Computed values

Nb3TeCl7 [P-3m1], holes by r2SCAN+SOC (remark: The undoped crystal's own electrons and holes change the coefficient by 10 μV/K or more up to 10¹⁸ per cm³ at 600 K and up to 10²⁰ at 900 K, and the second set's often at heavier doping and lower temperature too. Those values, of which some even have their sign reversed, hang on the gap, and on giving electrons and holes the same relaxation time. r2SCAN usually makes a gap too narrow. HSE06 gives these bands a gap of 1.57 eV; The holes are so heavy that they may hop rather than move in bands, which the calculation assumes) → 300 K Seebeck coefficient when doped to 1e+18 carriers per cubic centimeter 679 μV/K, 300 K Seebeck coefficient when doped to 1e+19 carriers per cubic centimeter 480 μV/K, 300 K Seebeck coefficient when doped to 1e+20 carriers per cubic centimeter 283 μV/K, 300 K Seebeck coefficient when doped to 1e+21 carriers per cubic centimeter 92 μV/K
sodium strontium arsenide NaSrAs [P-62m], free carriers (electrons) by r2SCAN+SOC → 300 K Seebeck coefficient when doped to 1e+18 carriers per cubic centimeter -267 μV/K, 300 K Seebeck coefficient when doped to 1e+19 carriers per cubic centimeter -105 μV/K, 300 K Seebeck coefficient when doped to 1e+20 carriers per cubic centimeter -50 μV/K
KBe2B3O7 [C2/c], free carriers (electrons) by r2SCAN+SOC → 300 K Seebeck coefficient when doped to 1e+18 carriers per cubic centimeter -424 μV/K, 300 K Seebeck coefficient when doped to 1e+19 carriers per cubic centimeter -232 μV/K, 300 K Seebeck coefficient when doped to 1e+20 carriers per cubic centimeter -78 μV/K
yttrium indium oxide Y3InO6 [Cmc2_1], free carriers (electrons) by r2SCAN+SOC → 300 K Seebeck coefficient when doped to 1e+18 carriers per cubic centimeter -402 μV/K, 300 K Seebeck coefficient when doped to 1e+19 carriers per cubic centimeter -212 μV/K, 300 K Seebeck coefficient when doped to 1e+20 carriers per cubic centimeter -69 μV/K
Y2Cu2O2SeS [P4mm], free carriers (electrons) by r2SCAN+SOC → 300 K Seebeck coefficient when doped to 1e+18 carriers per cubic centimeter -364 μV/K, 300 K Seebeck coefficient when doped to 1e+19 carriers per cubic centimeter -179 μV/K, 300 K Seebeck coefficient when doped to 1e+20 carriers per cubic centimeter -56 μV/K
niobium palladium sulfide Nb2PdS6 [C2/m], holes in the valence band by r2SCAN+SOC (remark: The undoped crystal's own electrons and holes change the coefficient by 10 μV/K or more up to 10²⁰ per cm³ at 300 K, up to 10²⁰ at 600 K and up to 10²¹ at 900 K, and the second set's often at heavier doping and lower temperature too. Those values, of which some even have their sign reversed, hang on the overlap, and on giving electrons and holes the same relaxation time. r2SCAN can close a real gap. HSE06 gives these bands a gap of 0.01 eV) → 300 K Seebeck coefficient when doped to 1e+18 carriers per cubic centimeter -19 μV/K, 300 K Seebeck coefficient when doped to 1e+19 carriers per cubic centimeter -19 μV/K, 300 K Seebeck coefficient when doped to 1e+20 carriers per cubic centimeter -20 μV/K, 300 K Seebeck coefficient when doped to 1e+21 carriers per cubic centimeter 10 μV/K
ScMo2O7F [P2/c], holes in the valence band by HSE06+SOC → 300 K Seebeck coefficient when doped to 1e+18 carriers per cubic centimeter 649 μV/K, 300 K Seebeck coefficient when doped to 1e+19 carriers per cubic centimeter 451 μV/K, 300 K Seebeck coefficient when doped to 1e+20 carriers per cubic centimeter 254 μV/K, 300 K Seebeck coefficient when doped to 1e+21 carriers per cubic centimeter 88 μV/K
Ag3In(AsO4)2 [C2/m], holes in the valence band by HSE06+SOC → 300 K Seebeck coefficient when doped to 1e+18 carriers per cubic centimeter 709 μV/K, 300 K Seebeck coefficient when doped to 1e+19 carriers per cubic centimeter 511 μV/K, 300 K Seebeck coefficient when doped to 1e+20 carriers per cubic centimeter 314 μV/K, 300 K Seebeck coefficient when doped to 1e+21 carriers per cubic centimeter 133 μV/K
CaCuScSeS2 [Cmcm], free carriers (electrons) by r2SCAN+SOC (remark: The undoped crystal's own electrons and holes change the coefficient by 10 μV/K or more up to 10¹⁸ per cm³ at 900 K, and the second set's often at heavier doping and lower temperature too. Those values hang on the gap, and on giving electrons and holes the same relaxation time. r2SCAN usually makes a gap too narrow. HSE06 gives these bands a gap of 1.64 eV) → 300 K Seebeck coefficient when doped to 1e+18 carriers per cubic centimeter -521 μV/K, 300 K Seebeck coefficient when doped to 1e+19 carriers per cubic centimeter -325 μV/K, 300 K Seebeck coefficient when doped to 1e+20 carriers per cubic centimeter -146 μV/K, 300 K Seebeck coefficient when doped to 1e+21 carriers per cubic centimeter -44 μV/K
SrB2S4 [R-3], free carriers (electrons) by r2SCAN+SOC → 300 K Seebeck coefficient when doped to 1e+18 carriers per cubic centimeter -677 μV/K, 300 K Seebeck coefficient when doped to 1e+19 carriers per cubic centimeter -479 μV/K, 300 K Seebeck coefficient when doped to 1e+20 carriers per cubic centimeter -283 μV/K, 300 K Seebeck coefficient when doped to 1e+21 carriers per cubic centimeter -104 μV/K
Cs2PdI2Cl4 [I4/mmm], free carriers (electrons) by HSE06+SOC → 300 K Seebeck coefficient when doped to 1e+18 carriers per cubic centimeter -477 μV/K, 300 K Seebeck coefficient when doped to 1e+19 carriers per cubic centimeter -284 μV/K, 300 K Seebeck coefficient when doped to 1e+20 carriers per cubic centimeter -128 μV/K, 300 K Seebeck coefficient when doped to 1e+21 carriers per cubic centimeter -32 μV/K
calcium rhodium fluoride CaRhF5 [C2/c], holes in the valence band by r2SCAN+SOC (remark: The undoped crystal's own electrons and holes change the coefficient by 10 μV/K or more up to 10¹⁹ per cm³ at 900 K, and the second set's often at heavier doping and lower temperature too. Those values, of which some even have their sign reversed, hang on the gap, and on giving electrons and holes the same relaxation time. r2SCAN usually makes a gap too narrow. HSE06 gives these bands a gap of 3.11 eV; The holes are so heavy that they may hop rather than move in bands, which the calculation assumes) → 300 K Seebeck coefficient when doped to 1e+18 carriers per cubic centimeter 773 μV/K, 300 K Seebeck coefficient when doped to 1e+19 carriers per cubic centimeter 575 μV/K, 300 K Seebeck coefficient when doped to 1e+20 carriers per cubic centimeter 376 μV/K, 300 K Seebeck coefficient when doped to 1e+21 carriers per cubic centimeter 176 μV/K